Calculated properties

zinc-blende gallium arsenide, sulfur-vacancy pair (S(As)–Va(Ga)), charge -1, spin 1/2, about Cs symmetry, nucleus: As with 4 Ga at 2.45 to 2.47 Å, 4.17 Å from the atom with the most spin, mean of 2 alike
functional: r2SCAN on HSE06 geometries
remark: the isotropic part lacks core polarization; in a test radical the isotropic part was over 25% off the all-electron value
isotropic part of the ⁷⁵As hyperfine interaction: 9.91 MHz
⁷⁵As anisotropic hyperfine constant b (A∥ = a + 2b): 9.01 MHz